MACE-MPA-0 (machine-learned potential) gives Cd4RbP2Sb (space group #166) a shear modulus (VRH average) of 14.98 GPa, a modulus of elasticity (Hill average) of 39.21 GPa, an elastic tensor component C11 of 67.04 GPa, an elastic tensor component C12 of 29.93 GPa, an elastic tensor component C13 of 21.81 GPa and an elastic tensor component C33 of 39.99 GPa.
PET-OMAD-S (machine-learned potential) gives CaLaAl2Si2 (space group P-3m1) a shear modulus (VRH average) of 38.27 GPa, a modulus of elasticity (Hill average) of 95.27 GPa, an elastic tensor component C11 of 130.8 GPa, an elastic tensor component C12 of 49.93 GPa, an elastic tensor component C13 of 40.30 GPa and an elastic tensor component C33 of 69.32 GPa.
SevenNet-0 (machine-learned potential) gives ordered CaAl3.5Ga0.5O7 (space group #1) a shear modulus (VRH average) of 42.53 GPa, a modulus of elasticity (Hill average) of 112.9 GPa, a highest zone-center phonon frequency of the computed cell of 891.6 cm⁻¹, an E_mix (ref. CaGa4O7 and CaAl4O7, both C2/c) of -1.144 meV/atom, a ν_VRH of 0.327 and an aggregate compressional wave velocity VP of 7.414 km s⁻¹.
SevenNet-l3i5 (machine-learned potential) predicts that Al2GaCuIr2Ti3 (space group #38) has a shear modulus (VRH average) of 42.36 GPa, a modulus of elasticity (Hill average) of 116.6 GPa, a ν_VRH of 0.377, an aggregate compressional wave velocity VP of 4.917 km s⁻¹, a transverse elastic wave velocity in the polycrystal of 2.187 km s⁻¹ and a θD from elastic constants of 298.6 K.
MACE-MPA-0 (machine-learned potential) predicts that PbSnSe4O12 (space group #2) has a shear modulus (VRH average) of 11.41 GPa, a modulus of elasticity (Hill average) of 29.56 GPa, a highest zone-center phonon frequency of the computed cell of 776.0 cm⁻¹, an E_mix (ref. SnSe2O6 and PbSe2O6, both P21/c) of -1.566 meV/atom, a ν_VRH of 0.295 and an aggregate compressional wave velocity VP of 2.939 km s⁻¹.
PET-MAD-S 1.6 (machine-learned potential) gives BaFrF3 (space group #161) a shear modulus (VRH average) of 8.82 GPa, a modulus of elasticity (Hill average) of 24.22 GPa, an elastic tensor component C11 of 49.34 GPa, an elastic tensor component C12 of 30.86 GPa, an elastic tensor component C13 of 24.44 GPa and an elastic tensor component C33 of 34.80 GPa.
MACE-MPA-0 (machine-learned potential) gives Zn3PbTeS3 (space group #6) a shear modulus (VRH average) of 13.91 GPa, a modulus of elasticity (Hill average) of 37.54 GPa, a highest zone-center phonon frequency of the computed cell of 275.0 cm⁻¹, a ν_VRH of 0.349, an aggregate compressional wave velocity VP of 3.412 km s⁻¹ and a transverse elastic wave velocity in the polycrystal of 1.643 km s⁻¹.
SevenNet-0 (machine-learned potential) predicts that PdNbTi2 (space group #225) has a shear modulus (VRH average) of 6.15 GPa, a modulus of elasticity (Hill average) of 18.20 GPa, an elastic tensor component C11 of 157.1 GPa, an elastic tensor component C12 of 144.6 GPa, an elastic tensor component C44 of 6.07 GPa and a ν_VRH of 0.480.
PBEsol predicts that Hg2AgBSe4 (space group #31) has a shear modulus (VRH average) of 18.79 GPa, a modulus of elasticity (Hill average) of 50.93 GPa, a highest zone-center phonon frequency of the computed cell of 565.3 cm⁻¹, a ν_VRH of 0.355, an aggregate compressional wave velocity VP of 3.358 km s⁻¹ and a transverse elastic wave velocity in the polycrystal of 1.592 km s⁻¹.
MACE-MPA-0 (machine-learned potential) gives Sc2NiAl (space group P4/mmm) a shear modulus (VRH average) of 35.64 GPa, a modulus of elasticity (Hill average) of 92.44 GPa, an elastic tensor component C11 of 136.4 GPa, an elastic tensor component C12 of 58.45 GPa, an elastic tensor component C13 of 67.07 GPa and an elastic tensor component C33 of 70.98 GPa.
PET-OMat-S (machine-learned potential) gives Zn3NiSc2 (space group #166) a shear modulus (VRH average) of 42.96 GPa, a modulus of elasticity (Hill average) of 111.5 GPa, an elastic tensor component C11 of 144.9 GPa, an elastic tensor component C12 of 70.27 GPa, an elastic tensor component C13 of 56.73 GPa and an elastic tensor component C33 of 168.3 GPa.
r2SCAN predicts that CdZn3Mg2Se4Te2 (space group #1) has a shear modulus (VRH average) of 20.70 GPa, a modulus of elasticity (Hill average) of 54.79 GPa, a highest zone-center phonon frequency of the computed cell of 289.4 cm⁻¹, an E_mix (ref. MgZn2Se2Te and MgCd2Se2Te, both Cm) of 0.365 meV/atom, a ν_VRH of 0.324 and an aggregate compressional wave velocity VP of 4.077 km s⁻¹.
MACE-MPA-0 (machine-learned potential) predicts that LaSrBa2O4 (space group #12) has a shear modulus (VRH average) of 40.78 GPa, a modulus of elasticity (Hill average) of 102.3 GPa, a highest zone-center phonon frequency of the computed cell of 312.2 cm⁻¹, an E_mix (ref. Ba3LaO4 and Sr3LaO4, both C2/m) of -3.063 meV/atom, a ν_VRH of 0.254 and an aggregate compressional wave velocity VP of 4.583 km s⁻¹.
PET-OMat-S (machine-learned potential) predicts that Hf2FeCu (space group Fm-3m) has a shear modulus (VRH average) of 44.20 GPa, a modulus of elasticity (Hill average) of 120.3 GPa, an elastic tensor component C11 of 192.6 GPa, an elastic tensor component C12 of 119.3 GPa, an elastic tensor component C44 of 50.12 GPa and a ν_VRH of 0.360.
PET-OMat-S+D3(BJ) (machine-learned potential) gives Cd7Se5Te2 (space group #160) a shear modulus (VRH average) of 12.90 GPa, a modulus of elasticity (Hill average) of 35.42 GPa, an elastic tensor component C11 of 68.33 GPa, an elastic tensor component C12 of 37.28 GPa, an elastic tensor component C13 of 33.49 GPa and an elastic tensor component C33 of 73.17 GPa.
PBEsol gives NaAl2BiO6 (space group R3) a shear modulus (VRH average) of 81.15 GPa, a modulus of elasticity (Hill average) of 205.6 GPa, an elastic tensor component C11 of 299.5 GPa, an elastic tensor component C12 of 126.6 GPa and an elastic tensor component C13 of 66.64 GPa.